Q: What does DFT-HSE06 give for Ge2Si5C [Amm2, orthorhombic]?
A: The volume is 18.1 Å³ per atom.

Q: What does r²SCAN+D3(BJ) give for α-Bi2SeO5 (-0.8% uniaxial strain along [001])?
A: The computed smallest direct gap is 3.384 eV.

Task: estimate the r²SCAN+D3(BJ) result for ZrAuCl6 [P-1, triclinic] (-3% biaxial strain in the (010) plane).
Answer: lowest optical phonon at the zone centre (negative if imaginary) 59.99 cm⁻¹

Task: estimate the DFT-PBEsol result for BeInAlTe4 [I-4].
Answer: volume 30.0 Å³ per atom

Q: What does TM give for CsKCd2SPo2 [Cm] (remark: doubtful: it includes the strain energy of another functional's geometry)?
A: The formation energy is -0.71 eV per atom.

Task: estimate the r²SCAN0 result for BaPb2F6 [Immm, orthorhombic].
Answer: computed band gap 6.81 eV

Task: estimate the DFT-r2SCAN result for Ti2TaCu3 [P2/m, monoclinic] (on the lattice of Ti2TaAl3).
Answer: density of states within about 0.2 eV of the Fermi level 1.148 states/eV per atom, Drude plasma energy (mean over directions) 5.144 eV and resistivity times mean free path, ρλ (mean over directions) 7.548 10⁻¹⁶ Ω m²

Task: estimate the DFT-PBEsol result for ordered Rb2S0.5Te0.5 [R-3m, rhombohedral] (remark: without LO-TO splitting).
Answer: highest zone-center phonon 160 cm⁻¹